formula & functional & remark & result \\
\hline
bare β-Ga2O3(010) & PBEsol ΔSCF on r2SCAN+rVV10 geometries & its lab check passed, but had no case like this; the surface is metastable, as it has a lower form & O 1s binding energy (interior line, about 4 Å deep, referenced to the vacuum level, calibrated to one measured line) 536.42 eV \\
Ta substituting for one Nb atom at a depth of 1.2 Å in Si-terminated NbSi$_{2}$(10-12) & rev-vdW-DF2 & - & Ta height above the topmost atoms of the clean surface -1.20 Å; shift of Ta from its lattice site 0.02 Å; d$_{min}$(Ta–Si) 2.58 Å; Bader effective charge of Ta 0.81 e; maximum host-atom displacement 0.02 Å \\